With PBEsol, we obtain for Ta2Rh2In [I4/mmm] a ΔHf of -0.4 eV/atom.
Calculations on substitutional Pb on the Sn site (Pb_Sn) (site 2 of 3) in Ca2AgZn3Sn4 [C222] (1 in 12) with optB86b-vdW yield an electronic density of states near the Fermi level (within about 0.4 eV) of 0.262 states/eV per atom.
Calculations on substitutional Si on the Ge site (Si_Ge) in alpha-germanium selenide [Pnma] (1 in 16) with PET-OMAD-S (machine-learned potential) (remark: doubtful: it includes the strain energy of another functional's geometry) yield a substitution energy of 0.4 eV.
Calculations on a (001)-oriented surface of ordered Si0.5Sn0.5 [I2_13] (10.7 Å film, hydrogen-capped) with r2SCAN yield an electronic density of states near the Fermi level (within about 0.2 eV) of 0.095 states/eV per atom and an E_surf with the bulk solid and H2 molecules as reference states of 0.001 J/m^2.
With HSE06, we obtain for neutral antisite Al on the Hf sublattice (Al_Hf) in HfTaAl4 [F-43m] (48-atom cell, from the pure elements) (remark: doubtful: it includes the strain energy of another functional's geometry) a formation energy of 1.8 eV.
Calculations on Y8Sn5Bi [I-4] with r2SCAN yield an electronic density of states near the Fermi level (within about 0.4 eV) of 0.653 states/eV per atom.
Calculations on neutral antisite La on the Pt sublattice (La_Pt) (site 1 of 2) in La5Pt2Sn [Fmmm] (32-atom cell, from the pure elements) with r2SCAN+SOC (remark: doubtful: it includes the strain energy of another functional's geometry) yield a formation energy of 3.6 eV.
Calculations on substitutional Ta on the Yb site (Ta_Yb) (3-fold site) in Yb5Cu2Cd [Fmmm] (1 in 20) with HSE06 (remark: doubtful: it includes the strain energy of another functional's geometry) yield a substitution energy of 3.2 eV.